Simulation summary

Formula	System	Theory	Remark	Result
vacuum-separated Hf0.5Zr0.5O2 (111) slab containing 6 cation layers and constructed from the monoclinic structure (space group P21/c)	layered order with Hf and Zr each on every other plane, no surface passivation	r2SCAN+rVV10	not checked against measurements	cation layer 1 effective coordination number (layers numbered from the surface, mean of top and bottom) 5.55; cation layer 2 effective coordination number (layers numbered from the surface, mean of top and bottom) 6.7; cation layer 3 effective coordination number (layers numbered from the surface, mean of top and bottom) 6.7
vacuum-separated ZrO2 (010) slab containing 12 cation layers and constructed from the monoclinic structure (space group P21/c)	before adsorption	r2SCAN+rVV10	not checked against measurements	cation layer 1 effective coordination number (layers numbered from the surface, mean of top and bottom) 5.2; cation layer 2 effective coordination number (layers numbered from the surface, mean of top and bottom) 6.5; cation layer 3 effective coordination number (layers numbered from the surface, mean of top and bottom) 6.6; cation layer 4 effective coordination number (layers numbered from the surface, mean of top and bottom) 6.7; cation layer 5 effective coordination number (layers numbered from the surface, mean of top and bottom) 6.7; cation layer 6 effective coordination number (layers numbered from the surface, mean of top and bottom) 6.7
slab model of the orthorhombic Pca21 HfO2 (110) surface (free-standing, 4 cation layers)	bulk polarization along c, pristine surfaces	r2SCAN+rVV10	not checked against measurements	cation layer 1 effective coordination number (layers numbered from the surface, mean of top and bottom) 5.3; cation layer 2 effective coordination number (layers numbered from the surface, mean of top and bottom) 6.6